Computed values

Interstitial C in monoclinic ZrO2 in P21/c (charge +1, spin 1/2, about C1 symmetry, nucleus: Zr with 7 O at 2.08 to 2.24 Å and 1 C at 2.39 Å, 2.39 Å from the atom with the most spin) was studied in DD-PBE0 on HSE06 geometries (remark: this charge is never the stable one), where its e²qQ/h (⁹¹Zr) equals 33.3 MHz and its Voronoi atomic spin population ρ equals 0.113 electrons.
Within DD-PBE0 on HSE06 geometries, the hydrogen-oxygen pair (H(i)–O(i)) in ordered Hf0.5Zr0.5O2 in Pc, No. 7 (polar orthorhombic phase, Hf and Zr in alternate (001) planes, charge 0, spin 1/2, about C1 symmetry, nucleus: Zr with 7 O at 2.10 to 2.24 Å, 3.6 Å from the atom with the most spin) (remark: this charge is never the stable one) is found to have an e²qQ/h (⁹¹Zr) of -15.8 MHz and a Voronoi atomic spin population ρ of 0.003 electrons.
A zirconium substitutional on silicon in β-trisilicon tetranitride (charge -1, spin 1/2, about Cs symmetry, nucleus: Zr with 5 N at 2.02 to 2.70 Å, part of the defect and with the most spin) was studied in PBEsol on HSE06 geometries (remark: not checked against measurements), where its e²qQ/h (⁹¹Zr) equals -41.0 MHz.